Calculated properties

According to optPBE-vdW, tetragonal ScZrAuZn in P4mm, No. 99 has a mean density of states in a window of roughly ±0.4 eV centred on EF of 0.879 states/eV per atom.
At the r²SCAN+SOC level, the neutral point defect Ag_Pt in orthorhombic MgPtPdAg in Pmmm, No. 47 (32-atom cell) shows a mean density of states in a window of roughly ±0.4 eV centred on EF of 0.347 states/eV per atom.
At the SOGGA level, the point defect Ti_Ta (site 1 of 2) in rhombohedral Ta4Nb3C7 in R-3m, No. 166 (8.33% Ti) shows a mean density of states in a window of roughly ±0.4 eV centred on EF of 0.332 states/eV per atom.
According to rVV10, trigonal Pt3ZrTeSe7 in P3m1, No. 156 has a mean density of states in a window of roughly ±0.4 eV centred on EF of 0.324 states/eV per atom.
At the GGA-PBEsol level, YNi11Si in C2/m shows a mean density of states in a window of roughly ±0.4 eV centred on EF of 1.540 states/eV per atom, a spin polarization near EF of -13.42 % and a maximum site-projected spin moment of 0.186 μ_B.
According to HSE, the neutral point defect V_Si (8-fold site) in orthorhombic Ca2ScPt4Si3 in C222, No. 21 (30-atom cell) has a mean density of states in a window of roughly ±0.4 eV centred on EF of 0.445 states/eV per atom.
According to optB88-vdW, cubic V in Im-3m, No. 229 has a mean density of states in a window of roughly ±0.4 eV centred on EF of 1.661 states/eV per atom.
According to rVV10, the neutral point defect Zr_I in orthorhombic ZrIBr2 in Amm2, No. 38 (32-atom cell) has a mean density of states in a window of roughly ±0.4 eV centred on EF of 0.650 states/eV per atom.
According to LDA, the point defect B_C in hexagonal LaCo3CuC in P6/mmm, No. 191 (1 in 6) has a mean density of states in a window of roughly ±0.4 eV centred on EF of 1.025 states/eV per atom.
At the HSE level, Zn substituting for Al (next to 6 Al, 1 Pt and 7 Rh) in Rh5PtAl6 in C2/m (1 in 18) shows a mean density of states in a window of roughly ±0.4 eV centred on EF of 0.248 states/eV per atom.
According to optB88-vdW, the neutral point defect H_i in monoclinic In5Sn2 in C2/m, No. 12 (28-atom cell) has a mean density of states in a window of roughly ±0.4 eV centred on EF of 0.464 states/eV per atom.
According to r²SCAN+SOC, a neutral Mo-on-P antisite (site 3 of 6) in WMo3P6As2 in Cm (36-atom cell) has a mean density of states in a window of roughly ±0.4 eV centred on EF of 0.238 states/eV per atom.